Task: estimate the r2SCAN result for the (0001) surface of CsCu3O2 (P-3m1).
Answer: surface energy σ 0.29 J/m^2

Task: estimate the r2SCAN result for a Be2SnSiAs4(010) slab (#7).
Answer: surface energy σ 0.72 J/m^2

Task: estimate the r²SCAN+U result for a Sr5Cu2O8(211) slab (#139).
Answer: surface energy σ 1.07 J/m^2

Q: What does r²SCAN+rVV10 give for a HgCd2SeS2(110) slab (#36)?
A: The surface energy σ is 0.40 J/m^2.